First-principles data

We ran r2SCAN on the (10-10) surface of Ta11VN12 (R32) and found that its specific surface energy is 3.35 J/m^2.
When BaAgIn4 (150) (No. 63) is calculated with r2SCAN, the specific surface energy is 0.56 J/m^2.
When the (001) surface of PbMg16Ti7O32 (C2) is calculated with r2SCAN, the specific surface energy is 1.21 J/m^2.
We ran r2SCAN on α-ZrSb2 (110) and found that its specific surface energy is 0.89 J/m^2.